Calculated properties

| crystal | system | functional | remark | result |
|---|---|---|---|---|
| an adlayer of CH on Si-terminated NiSi2(111) | 1.15 nm² cell | r2SCAN+rVV10//rev-vdW-DF2 | not checked against measurements; the surface itself rearranges; may be far too high, as forms that rebuild the surface were set aside | mean formation energy per adsorbate (7.8 per nm², against CH4(g) and H2(g)) 1.76 eV |
| cyclopentadienyl (Cp) adlayer on Al/Co-terminated CoAl(110) | 0.91 nm² of surface per periodic cell | r2SCAN+rVV10//rev-vdW-DF2 | not checked against measurements; the slab's lower magnetic state isn't used | mean formation energy per adsorbate (1.1 per nm², against CH4(g) and H2(g)) 5.14 eV; mean formation energy per adsorbate (2.2 per nm², against CH4(g) and H2(g)) 5.11 eV; mean formation energy per adsorbate (3.3 per nm², against CH4(g) and H2(g)) 5.51 eV |
| adlayer of atomic Si on Ni-terminated δ-Ni2Si(100) (axes b < a < c) | 1.05 nm² of surface per periodic cell | RPBE//rev-vdW-DF2 | not checked against measurements | mean formation energy per adsorbate (1.0 per nm², against SiH4(g) and H2(g)) -0.51 eV; mean formation energy per adsorbate (3.8 per nm², against SiH4(g) and H2(g)) -0.46 eV; mean formation energy per adsorbate (7.6 per nm², against SiH4(g) and H2(g)) -0.40 eV; mean formation energy per adsorbate (9.6 per nm², against SiH4(g) and H2(g)) -0.34 eV; mean formation energy per adsorbate (11.5 per nm², against SiH4(g) and H2(g)) -0.32 eV; mean formation energy per adsorbate (13.4 per nm², against SiH4(g) and H2(g)) -0.27 eV |
| an adlayer of CH3C on Mo(110) | 1.12 nm² cell | rev-vdW-DF2 | - | mean formation energy per adsorbate (0.9 per nm², against CH4(g) and H2(g)) 0.72 eV; mean formation energy per adsorbate (1.8 per nm², against CH4(g) and H2(g)) 0.70 eV; mean formation energy per adsorbate (3.6 per nm², against CH4(g) and H2(g)) 0.69 eV; mean formation energy per adsorbate (5.3 per nm², against CH4(g) and H2(g)) 0.82 eV; mean formation energy per adsorbate (7.1 per nm², against CH4(g) and H2(g)) 0.90 eV; mean formation energy per adsorbate (8.0 per nm², against CH4(g) and H2(g)) 1.03 eV |